First-principles data

At the harmonic transition-state theory on r²SCAN+rVV10//rev-vdW-DF2 level, the reaction IrO(Cp)* → Ir(Cp)* + O* on Ir(100) (remark: the same calculation in rev-vdW-DF2 missed its lab check on barriers; an adsorbate's ring lies on the surface, and has nearly left its metal) shows a 200 °C forward rate constant, log10(k/s⁻¹) of 7.2, a 300 °C forward rate constant, log10(k/s⁻¹) of 8.1 and a 400 °C forward rate constant, log10(k/s⁻¹) of 8.8.
According to RPBE on rescaled r²SCAN geometries, interstitial N diffusion in C1 W2 (P-31m) (at the energy minimum N displaces one C atom and sits on its lattice site) (remark: not checked against measurements; the lowest interstitial has a host atom off its site, which may take a high barrier to reach; in the undisturbed crystal it would dissolve less, bind to vacancies more strongly and perhaps move faster; reaching this path from the most stable site may cost more) has a diffusion barrier in the (001) plane without zero-point correction of 0.99 eV and a migration energy E_m within the (001) plane including r2SCAN ZPE of 0.97 eV.
At the HSE06 (partly with r²SCAN force constants) + T-matrix level, Mn incorporated on the Si sublattice (Mn_Si) in zinc-blende GeSi (neutral defect with 3 unpaired electrons, host modeled as ordered) (remark: not checked against measurements; leaves out scattering by the defect's spin or reorientation; rough, as its electronic state depends on the k-points; the real, disordered material conducts heat much less well) shows a lowest resonance frequency of phonon scattering from scattering phase shifts, sharp and broad resonances alike of 1.9 THz.
According to r²SCAN+rVV10, a shorted capacitor of polar (Pca21) Hf0.5Zr0.5O2 (001) between Mo(110) electrodes (8 cation planes thick, ordered alloy, bcc Mo strained to fit the film, abrupt single-domain model, polarization counted from cubic fluorite, polarized from bottom to top, with one added O atom in the bottom electrode, one per 79 Å², neutral cell) (remark: not checked against measurements) has a distance from the added O to the nearest O (after relaxation) of 2.78 Å and a nearest-neighbour Mo distance of the extra O after relaxation of 2.03 angstrom.
At the one-shot HSE06 on r²SCAN+rVV10 orbitals and geometries level, a Pca2_1 ZrO2 (001) slab in vacuum (6 cation layers) (polar axis [001], 1×2 slab with 2 OH⁻ added to the positively poled face and 2 H⁺ to the negatively poled face, 2 Zr replaced by Sc and 1 O removed per 53 Å² cell, Sc in the outermost cation layer of the negatively poled face) (remark: not checked against measurements) shows a Sc dopant solution energy vs. bixbyite Sc2O3 taken in and monoclinic ZrO2 expelled of -0.158 eV per Sc.
According to RPBE, a 4-atom Mn cluster on Ru(0001) covered by a full monolayer of H in fcc hollow sites (adsorption only, no surface reaction) (remark: the same calculation in r2SCAN+rVV10 missed its lab check; a larger cell may hold a lower, longer shape; rests on an intact structure that is metastable against reacting with the surface) has a ΔE(upright or heaped − flat-lying) of 0.53 eV.
According to rev-vdW-DF2, the reaction Al(CH3)3* → Al(CH3)2* + CH3* on Al/Ir-terminated IrAl(110) precovered with 15.6 Ir per nm² (1.02 nm² cell) (remark: this method missed its lab check on clean surfaces' barriers; no saddle, as the path falls straight to the products; a reactant or product has no intact minimum) has a maximum energy along the proposed reaction path, relative to the gas-phase reactant of -2.78 eV.
According to hybrid DFT (HSE06), Li on In's site in bixbyite In2O3 (Ia-3) (C2-symmetric In site, charge +1, 1 unpaired electron) (remark: rough, as an atom is too loosely held to be harmonic) has a smallest eigenvalue of the on-site force-constant matrix of Li of 1.6 eV/Å², an intermediate principal value of the onsite force-constant tensor Φ_ii of the lithium atom of 3.6 eV/Å² and an on-site force constant of Li along the stiffest direction of 4.7 eV/Å².
According to r²SCAN with half a core hole, an O atom (neighbours Ga at 1.86 Å (which has 4 O), Ga at 1.94 Å (5 O), Zn at 2.10 Å (4 O)) in amorphous Ga-Zn oxide (Ga:Zn = 1:2) (defect-free, quenched sample 6, 1 eV broadening, energy scale calibrated to ZnO's measured peak) (remark: not checked against measurements; a learned potential made the glass) has a maximum cross-section σ_max of the 1st of 3 O K-edge absorption peaks of 1.18 Mb, an O K-edge XAS intensity at the top of peak 2 of 3 (as a cross section) of 1.10 Mb and an O K-edge XAS peak height (absolute cross section, 3rd of 3 peaks) of 0.57 Mb.
According to rev-vdW-DF2, Ta(N(CH3)2)4(NH2)* → Ta(N(CH3)2)3(NH2)* + N(CH3)2* over N-terminated ε-TaN(10-11) (remark: this method missed its lab check) has an energy barrier for the surface reaction from the adsorbed initial state of 0.52 eV.
According to RPBE//rev-vdW-DF2, SiH3N(CH3)2* dissociation to SiH2N(CH3)2* + H* on the Ru/Si termination of CsCl-type RuSi(110), F-precovered at 12.3 nm⁻² (periodic surface cell of 0.97 square nanometres) (remark: the surface itself rearranges; the layer rearranges into a lower form than its reference; an adsorbed state may be short-lived; it may split as it lands; the layer has a lower arrangement that the search missed; counts from the reactant's rearranged layer; may include a further rebuilding of the surface) has an energy barrier for the surface reaction from the adsorbed initial state of 0.49 eV.
According to HSE06 on r²SCAN geometries, an O atom (bonded to 2 In and 2 Zn; 2.61 Å from the defect) at an O vacancy holding one H (charge +1; as H on metal; the missing O was bonded to 3 In and 1 Zn; nearest metals In at 2.2 Å, In at 2.5 Å, Zn at 2.5 Å, In at 2.5 Å and In at 3.0 Å) in a-InGaZnO (In:Ga:Zn = 1:3:6) (remark: such values missed their lab check; a learned potential made the glass) has a ¹⁷O NMR quadrupolar coupling parameter C_Q of 2.80 MHz.
At the r²SCAN+rVV10 level, NH2 on an amorphous Ta2O5 film surface with [OH] = 4.7 nm⁻² (0.79 intact molecules per nm²) (remark: one small patch, and a learned potential made the glass; the surface is metastable, as it has a lower form; at best metastable, as a reacted form is lower in r2SCAN+rVV10) shows a surface preparation energy (distortion to the adsorption geometry) of 0.66 eV, a molecular deformation energy on adsorption of 0.01 eV, an interaction energy between the deformed adsorbate and the deformed surface of -1.62 eV, a nonlocal dispersion contribution to the adsorption energy of -0.14 eV, a ZPE change on adsorption of 0.14 eV and an ω_max of the adsorbate (harmonic) of 3503 cm⁻¹.
According to ωB97M-V/SMD//B3LYP-D4, the Si-N cleavage reaction in silicon nitride wet etching by aqueous H2F3⁻ (model cluster Si(NH2)F2-N(SiH3)2) (associative attack at 1 molar etchant, with 3 more water molecules included explicitly) (remark: this method missed its lab check) has a relative Gibbs energy of TS4 (2 H transfers, 25 °C, separated reactants taken as zero) of -55.4 kJ/mol, a Gibbs free energy change from the separated reactants to the fourth intermediate (an adduct) at 25 °C of -96.5 kJ/mol, a ΔG of TS5 (Si–N cleavage) vs. separated reactants at 25 °C of -66.5 kJ/mol and a free energy of the product complex with respect to the isolated reactants at 25 °C of -144.4 kJ/mol.
At the ωB97M-V/C-PCM//B3LYP-D4 level, aqueous Si-O scission with H3PO4 as the etching species (Si(OSiH3)(OH)2-OSiH3 cluster for SiO2) (associative attack at 1 molar etchant, with 4 more water molecules included explicitly) (remark: this method missed its lab check) shows a Gibbs free energy barrier at 25 °C (largest rise from the reactants or any preceding minimum) of 72.9 kJ/mol and a log10 of the Eyring rate constant per bond (s⁻¹) at 25 °C and 1 M etchant of 0.0.
At the HSE06 on r²SCAN geometries level, brittle cleavage parallel to the (211) crystallographic plane of O1 Sr1 (Fm-3m) (cleavage across an interplanar gap of 1.05 Å, exposing Sr and O atoms on each side) (remark: not checked against measurements; may depend on the slab's thickness) shows a relaxed W_sep (1×1 cell, total for the two surfaces) of 2.88 J/m².
According to HSE06-D3(BJ)//r²SCAN+rVV10, the reaction O-H* + TiCl4 → O-TiCl3* + HCl (first ligand exchange) on GaN(0001) with three quarters of the topmost Ga atoms bearing OH and the remaining quarter bearing H2O (1.05 nm² simulation cell) (remark: r2SCAN+rVV10 missed its lab check on barriers; a higher saddle may lie on the way; other bonds change too; the polar slab has an unscreened field; the saddle may be that of another motion) has an activation barrier relative to the adsorbed state of 1.49 eV, a ΔE‡ measured from the infinitely separated reactants of -0.28 eV, a reverse activation energy from an intermediate of 1.60 eV and an energetic span of the reaction path, desorption included (largest rise from any state to a later one) of 1.49 eV.
At the HSE06 on r²SCAN+rVV10 geometries level, polar o-Hf0.5Zr0.5O2 with 6.25% of the cations replaced by Mg and 3.12% of the O sites left vacant as compensation (+2% biaxial strain relative to the polar phase's (001) plane, lowest-energy orientation for this phase, one Hf15Zr15Mg2O62 SQS cell) (remark: not checked against measurements) shows an energy above the polar Pca2_1 film of -13.5 meV per formula unit.
According to ωB97M(2) with measured sublimation enthalpies and rev-vdW-DF2's formation energy of the solid, the reaction 3/2 ScCp2Cl(g) + SiH4(g) → ScSi(s) + 1/2 ScCl3(g) + 3 CpH(g) + 1/2 H2(g) (remark: the same calculation in ωB97M-V missed its lab check) has an enthalpy of reaction at 298 K of 2.78 eV.
According to r²SCAN-D4/SMD//B3LYP-D4 with no outer waters, the aqueous conversion of [Zr(C3H6NO3)(OH)3(H2O)] (distorted octahedral, singlet, ligand bound by 1 amine N and 1 carboxyl O, protonated at alcohol O) to [Zr(C3H6NO3)(OH)3] (octahedral, singlet, ligand bound by 1 alcohol OH, 1 amine N and 1 carboxyl O, protonated at coordinated alcohol O) (balanced by liquid water; ligand, in any protonation state: L-serinate) (remark: not checked against measurements) has a standard Gibbs energy change at 25 °C of -0.1 kJ/mol.
According to r²SCAN+rVV10, the etch step (*Si)2(*SiH)SiH + CF3(g) → (*Si)2(*SiH)Si• + CHF3(g) (CF3• taking H) on Si(100)-(2×1), with one H on each dimer atom (1.18 nm² cell) (remark: this method missed its lab check on barriers; semilocal DFT tends to lower or remove radicals' barriers) has an activation barrier relative to the adsorbed reactants of 0.04 eV, a transition-state energy minus the sum of the isolated reactant energies of -0.12 eV, a reverse activation barrier with respect to the adsorbed final state of 1.21 eV and an overall reaction barrier, taken as the greatest climb from any state to a later one on the energy profile including desorption of 0.21 eV.
At the CCSD(T)//ωB97X-D3(BJ) level, In(OH)2F + H2O → In(OH)3 + HF (gas-phase protonolysis) shows a Δ_rH(298 K) of 24.8 kJ/mol.
At the CCSD(T)//ωB97X-D3(BJ) level, gaseous Zr(iPr)Cl3 (name: trichloro(isopropyl)zirconium) (remark: not checked against measurements) shows a vertical ionization potential of 9.34 eV, an adiabatic ionization potential of 8.58 eV, an electron affinity (vertical) of 0.55 eV, an EA_ad of 1.15 eV and a first VDE of the corresponding monoanion of 1.71 eV.
According to DFT (PBEsol), a 2-atom Zn cluster on bare RuAl(110) (unreacted with the surface) (remark: the same calculation in r2SCAN+rVV10 missed its lab check) has a ΔE(upright or heaped − flat-lying) of 1.61 eV.